First-principles data

a-Ga2O3, O atom (bonded to 3 Ga; 3.68 Å from the defect) at an O vacancy (charge +2; the missing O was bonded to 3 Ga; nearest metals Ga at 1.6 Å, Ga at 2.1 Å, Ga at 2.2 Å, Ga at 3.1 Å and Ga at 3.3 Å) / r²SCAN (remark: not checked against measurements; a learned potential made the glass; includes a lasting rearrangement of the glass; without the cell's charged background, about 0.2 eV higher per unit of positive charge; with the core hole its sign may differ) / initial-state O 1s binding-energy shift (relative to its element's mean in the defect-free film): -0.12 eV / initial-state O 1s binding-energy shift (relative to the same atom without the defect): 0.04 eV
a-Ga-Zn-O (cation ratio Ga:Zn = 1:1), O atom (bonded to 1 Ga and 3 Zn at 1.78 to 2.10 Å), melt-quench model no. 6, without defects / r2SCAN with semicore states (remark: such values missed their lab check; a learned potential made the glass) / quadrupole coupling C_Q of ¹⁷O: -2.42 MHz
rutile GeO2 in P42/mnm, Zn on Ge's site, charge +1, spin 3/2, about C2h symmetry, nucleus: O with 3 Ge at 1.87 to 1.92 Å, 2.54 Å from the atom with the most spin, mean of 4 alike / r2SCAN on HSE06 geometries (remark: in a test radical the isotropic part was over 25% off the all-electron value) / isotropic ¹⁷O hyperfine coupling a: -1.91 MHz / axial ¹⁷O hyperfine coupling b (A∥ = a + 2b): -3.18 MHz
gas-phase dissociative electron attachment e⁻ + TeH(OtBu) → TeH⁻ + OtBu / r2SCAN-D4//ωB97X-D3(BJ) (remark: not checked against measurements) / thermochemical threshold energy at 0 K: -0.07 eV
interstitial hydrogen in amorphous SnO2, number of atoms: 156, sample index: 2, Fermi level: CBM, reference: ½H2 / DD-PBE0 (remark: a learned potential made the glass; not checked against measurements) / formation energy at the most stable site (charge +1): -1.64 eV / formation energy at the most stable site (charge -1, counting only the hydride at -1): 0.31 eV
hydroxylated monoclinic HfO2(001), with 7.6 bridging OH per nm², As atom (bonded to 3 H, and to Hf of the surface) of intact adsorbed AsH3, coverage 0.95 per nm² / PBEsol ΔSCF on r2SCAN+rVV10 geometries (remark: not checked against measurements) / core-level As 3d5/2 binding-energy shift (relative to As bonded to 3 H in gaseous AsH3): -0.88 eV
Cl adsorbed on the Si-terminated (112) surface of tetragonal WSi2 with 12.1 preadsorbed F atoms per nm², 1.24 nm² of surface per periodic cell / rev-vdW-DF2 (remark: this method missed its lab check on clean surfaces; the surface itself rearranges; the layer rearranges into a higher form than its reference, and a lower one may exist; the layer has a lower arrangement that the search missed; the search may have missed a lower arrangement of the layer; may include a further rebuilding of the surface) / adsorption energy (negative if bound): -3.07 eV / change in adsorption energy from the clean surface (positive if weaker): 0.75 eV
alpha-quartz silica in #154, Hf on the Si site paired with Hf on the Si site, charge +1, spin 1/2, about C1 symmetry, nucleus: Si with 4 O at 1.61 Å, 4.22 Å from the atom with the most spin / HSE / net spin on the atom (in its Voronoi cell): 0.000 electrons
O-vacancy center near the interface of a nitrided SiO2 gate dielectric on polar-oriented 4H-SiC, 2.3 Å into the amorphous SiO2 from interface 1, the Si face, (0001), of 4H-SiC against nitrided SiO2, total charge 0, reaction: among the atoms of Si-Si + HF, a step that breaks Si-Si and F-H and forms Si-H, Si-H and Si-F / HSE (remark: one path at one site in one model; not checked against measurements) / energy of the initial state relative to the neutral site alone and HF in the gas: 0.28 eV / energy of the final state relative to the neutral site alone and HF in the gas: 0.49 eV
the reaction Ru(EtCp)2* → Ru(cyclo[C(CHCH3)CHCHCHCH])(EtCp)* + H* on Al-terminated RuAl(100) precovered with 13.6 H per nm², 1.61 nm² cell / r2SCAN+rVV10//rev-vdW-DF2 (remark: the same calculation in rev-vdW-DF2 missed its lab check on clean surfaces' barriers) / activation barrier from the adsorbed reactant: 1.56 eV
cation-deficient wurtzite ZnO with 2.08% of cation sites vacant to compensate Ce on 2.08% of cation sites, fully relaxed, single Zn46CeO48 SQS / r2SCAN+rVV10 / mean Bader charge of Zn: 1.29 e / mean Bader charge of Ce: 2.34 e / mean Bader charge of O: -1.28 e
GaP (gallium phosphide), Ge on the P site, charge 0, spin 1/2, about C1 symmetry, nucleus: P with 4 Ga at 2.35 to 2.37 Å, 3.91 Å from the atom with the most spin / PBEsol on HSE06 geometries (remark: sensitive to the k-mesh) / net spin on the atom (in its Voronoi cell): 0.040 electrons
an N vacancy with added H near the interface of Si3N4 on the polar faces of GaN, 1.4 Å into the amorphous Si3N4 from interface 2, the N face, (000-1), of GaN against Si3N4 / HISS (remark: one site in one model; the passivant doesn't stay bonded at the defect; its depth differs with its charge; the same calculation in HSE06 missed its lab check) / transition level above valence band of GaN (+2/0): 3.12 eV
hexagonal La2O3 in P-3m1, Hf on La's site next to a vacancy of O, charge -3, spin 1, on the O site with 4 La at a mean 2.39 Å, about Cs symmetry / DD-PBE0 on HSE06 geometries (remark: the ground state is unsure) / net spin on all the Hf atoms: 0.11 electrons / net spin on all the La atoms: 1.31 electrons / net spin on all the O atoms: 0.58 electrons
TaN (tantalum nitride) in #189, Ni on the Ta site, lowest of the nonequivalent sites, elemental-reference or zero-vacancy-energy bounds for the rich limits, equilibrium with other compounds disregarded / optB86b-vdW on r2SCAN geometries (remark: not checked against measurements; may not be converged with the cell's size) / solution energy (Ta-rich, Ni from bulk Ni): 3.46 eV / solution energy (N-rich, Ni from bulk Ni): 0.77 eV
H interstitial near the Si(001) interface with HfO2, 0.7 Å into the amorphous HfO2 from interface 1, the upper (001) face of Si against HfO2, bonded to 1 O at charge +1, bonded to 1 Hf + 1 Si at charge -1 / r²SCAN (remark: one site in one model; one charge is only metastable; its depth differs with its charge; the same calculation in HSE06 missed its lab check) / transition level above valence band of Si (+1/-1): 1.04 eV
Sr4Ti3O10:Ca (Ruddlesden-Popper structure, 2 Ca in place of Sr per 2 f.u.), lowest arrangement found, stress-free, space group Pc / r2SCAN+rVV10 (remark: not checked against measurements; the Ruddlesden-Popper cell can't hold tilts that may lower it) / largest displacement of O from its ideal site: 0.35 Å
a-In-Ga-O (cation ratio In:Ga = 1:1), O atom (bonded to 2 In and 1 Ga; 2.37 Å from the defect) at an O vacancy holding one H (charge +1; as H on metal; the missing O was bonded to 2 In and 2 Ga; nearest metals Ga at 1.6 Å, In at 2.2 Å, In at 2.3 Å, Ga at 2.6 Å and Ga at 3.6 Å) / HSE06 on r2SCAN geometries (remark: such values missed their lab check; a learned potential made the glass) / quadrupole coupling C_Q of ¹⁷O: 5.03 MHz
near-interface Ge dangling bond with two Si and one Ge back-bonds at SiO2 on strain-relaxed Si0.25Ge0.75(001), 0.9 Å into the Si0.25Ge0.75 from interface 1, total charge 0, reaction: Ge-H + H2O → Ge-OH + H2 / r2SCAN+rVV10 + transition-state theory with a kT/h prefactor (remark: one path at one site in one model; an end point may not be fully relaxed; the products have a lower arrangement; not checked against measurements) / log10 of the zero-point-corrected reverse rate per second (at 125 °C): 0.7 / log10 of the zero-point-corrected reverse rate per second (at 400 °C): 5.9
a-In-Zn-O (cation ratio In:Zn = 1:3), In atom (neighbours O at 2.01, 2.02, 2.09 and 2.16 Å; nearest metal Zn at 2.98 Å; 2.45 Å from the defect) at an O vacancy (charge +2; the missing O was bonded to 2 In and 2 Zn; nearest metals In at 2.4 Å, In at 2.5 Å, Zn at 2.5 Å, Zn at 2.9 Å and Zn at 2.9 Å) / LAK on r2SCAN geometries (remark: such values missed their lab check, which had only other elements; a learned potential made the glass) / quadrupole coupling C_Q of ¹¹⁵In: 329 MHz / field-gradient asymmetry η: 0.65
In-Ga-Zn oxide (amorphous, 5:1:6 metal atomic ratio), O atom (bonded to 1 In and 3 Zn; 3.38 Å from the defect) at interstitial H (charge -1; as H on metal; nearest metals Zn at 1.7 Å, In at 1.9 Å, Zn at 2.2 Å, Zn at 3.3 Å and In at 3.5 Å) / r²SCAN (remark: not checked against measurements; a learned potential made the glass; usually not the lowest form at this charge; without the cell's charged background, about 0.2 eV higher per unit of positive charge; with the core hole its sign may differ) / initial-state O 1s binding-energy shift (relative to its element's mean in the defect-free film): -0.16 eV / initial-state O 1s binding-energy shift (relative to the same atom without the defect): -0.07 eV
Ti(CH3)Cl3* dissociation into Ti(CH2)Cl3* and H* on Al-terminated Al3Ti(110) with 10.0 preadsorbed Cl atoms per nm², 1.4 nm² of surface per periodic cell / harmonic transition-state theory on optB88-vdW//rev-vdW-DF2 (remark: the same calculation in rev-vdW-DF2 missed its lab check on clean surfaces' barriers; the surface itself rearranges; an adsorbed state may be short-lived; the layer has a lower arrangement that the search missed; the layer rearranges into a higher form than its reference, and a lower one may exist; may include a further rebuilding of the surface; a lower path may have been missed; may be too fast, as any rise to the separated fragments isn't counted) / log10 of the forward rate constant in s⁻¹ (200 °C): -11.7 / log10 of the forward rate constant in s⁻¹ (300 °C): -7.6 / log10 of the forward rate constant in s⁻¹ (400 °C): -4.8
In-Ga-Zn oxide (amorphous, 1:3:6 metal atomic ratio), O atom (bonded to 1 In, 1 Ga and 1 Zn at 1.85 to 2.13 Å), melt-quench model no. 7, without defects / r2SCAN with semicore states (remark: such values missed their lab check; a learned potential made the glass) / quadrupole coupling C_Q of ¹⁷O: 3.37 MHz
4H-SiC in P63mc, interstitial N next to interstitial N, 4H polytype, charge -2, on the C site with 4 Si at 1.88 to 1.90 Å / r²SCAN (remark: such values missed their lab check) / initial-state Si 2p binding-energy shift from the perfect crystal (mean over 2 atoms 2.7 Å from the defect's centre): -0.98 eV / initial-state Si 2p binding-energy shift from the perfect crystal (one atom 2.8 Å from the defect's centre): -0.85 eV / initial-state C 1s binding-energy shift from the perfect crystal (mean over 2 atoms 3.0 Å from the defect's centre, the lower in value of 2 sorts there): -1.27 eV / initial-state C 1s binding-energy shift from the perfect crystal (one atom 3.0 Å from the defect's centre, the higher in value of 2 sorts there): -1.23 eV / initial-state C 1s binding-energy shift from the perfect crystal (one atom 3.6 Å from the defect's centre, the lower in value of 2 sorts there): -1.24 eV / initial-state C 1s binding-energy shift from the perfect crystal (one atom 3.6 Å from the defect's centre, the higher in value of 2 sorts there): -0.83 eV